Calculated properties

DFT (PBEsol) predicts that Al2AsSb (#160) has a me* of 0.10 m0.